Calculated properties

* 4H-SiC(0001), with one OH on each top Si atom, ordered monolayer of the silanetriol C6H3F5O3Si (O-H* + R-Si(OH)3 → O-Si(OH)2R* + H2O, R = pentafluorophenyl), 3.49 molecules per nm², 2 per cell: rev-vdW-DF2 (remark: on the hexagonally stacked one of this polytype's two terraces; the silanes aren't cross-linked) mean count of surface attachment bonds 1 per molecule, average Si–O bond length (molecule–surface) 1.65 Å
* clean Cu(100), ordered monolayer of C6H6O (R-OH → RO* + ½ H2, R = phenyl), coverage 5.26 molecules nm⁻², 2 per surface cell: rev-vdW-DF2 mean count of surface attachment bonds 3 per molecule, average O–Cu bond length (molecule–surface) 2.12 Å
* bare Ag(111), ordered monolayer of the carboxylic acid C7H6O2 (R-COOH → RCOO* + ½ H2, R = phenyl), 3.97 molecules per nm², 2 per cell: rev-vdW-DF2 mean count of surface attachment bonds 2.5 per molecule, average O–Ag bond length (molecule–surface) 2.31 Å
* bare (0001) surface of α-Al₂O₃, ordered monolayer of the carboxylic acid C8H8O2 (R-COOH → RCOO* + H*, R = benzyl, H* on a surface anion), coverage 2.56 molecules nm⁻², 1 per surface cell: rev-vdW-DF2 mean count of surface attachment bonds 2 per molecule, O(molecule)–Al(surface) bond length 1.83 Å, C(molecule)–Al(surface) bond length 2.37 Å
* clean Au(111), ordered monolayer of the carboxylic acid C3H6O2 (R-COOH → RCOO* + ½ H2, R = ethyl), coverage 3.92 molecules nm⁻², 2 per surface cell: rev-vdW-DF2 (remark: without the herringbone reconstruction) mean count of surface attachment bonds 2 per molecule, average O–Au bond length (molecule–surface) 2.23 Å